r2SCAN predicts that Rh3AsP in I212121, #24 has a mean distance from As to its 7 nearest neighbours of 2.483 Å.